DFT results

| Compound | Case | Theory | Remark | E_bind (>0 = bound) relative to free OH•, charge 0 before and after [eV] | Binding energy (positive if bound) relative to a free OH radical, Fermi level at the VBM of Ge [eV] | Energy released on binding a free OH radical, Fermi level at the middle of the Ge band gap [eV] | OH-radical binding energy, positive if bound, Fermi level at the conduction-band bottom of Ge [eV] |
|---|---|---|---|---|---|---|---|
| a Ge dangling bond (backed by three Ge) with added OH near the interface of GeO2 on Ge(001) | 1.5 Å into the Ge from interface 2 | HISS | one site in one model; the site was built around H, so may be tight; a lower structure may be missing; not checked against measurements | 3.72 | 3.72 | 3.53 | 3.06 |